First-principles data

La2Cu4Ga3Si [P-4m2] was studied in DFT-r2SCAN, where its shortest Cu–Ga bond length equals 2.45 Å, its shortest Cu–Si bond length equals 2.45 Å and its shortest La–Ga bond length equals 3.25 Å.
Within DFT-r2SCAN, tetragonal C2NTi6 [P4_2/mnm, No. 136] is found to have a shear elastic modulus of 123 GPa, an E of 307 GPa, a Poisson ratio of 0.25, a ρ_calc of 4.68 g/cm³, a bulk modulus under hydrostatic loading of 202 GPa and a universal anisotropy factor A_U of 0.19.
trigonal C2Cr6N [P-31m, No. 162] was studied in DFT-r2SCAN, where its bulk modulus K equals 163 GPa.
Within DFT-r2SCAN, tetragonal HfPt2Zr3 [P4mm, No. 99] is found to have a shortest Hf–Pt bond length of 2.86 Å and a shortest Zr–Pt bond length of 2.88 Å.
tetragonal Cl4I2Rb2W [I4/mmm, No. 139] was studied in r²SCAN+U+rVV10, where its electron density-of-states effective mass equals 3.5 m_0, its conduction band effective density of states N_c at 300 K equals 1.7e+20 cm^-3, its CB1–CB2 separation within the CBM spin channel equals 0.95 eV, its effective mass of a hole (m*_h) equals 2.1 m_0, its hole DOS mass m_dh equals 3.3 m_0 and its 300 K effective density of valence-band states N_V equals 1.5e+20 cm^-3.
Within r²SCAN+rVV10, triclinic C5H11Cl2O3V [P-1, No. 2] is found to have a m_e* (6° from [001]) of 32 m_0.
Nb3W2Mo3 [Immm] was studied in DFT-r2SCAN, where its interband part of Im ε(ω) at a photon energy of 0.5 eV equals 40, its interband part of Im ε(ω) at a photon energy of 0.75 eV equals 35, its interband part of Im ε(ω) at a photon energy of 1 eV equals 35, its interband part of Im ε(ω) at a photon energy of 1.25 eV equals 36, its interband part of Im ε(ω) at a photon energy of 1.5 eV equals 31 and its interband part of Im ε(ω) at a photon energy of 2 eV equals 25.
Mg5Au3 [P63/mcm] was studied in DFT-r2SCAN, where its R(450 nm) equals 76 %, its R(550 nm) equals 82 %, its R(633 nm) equals 83 % and its R(650 nm) equals 83 %.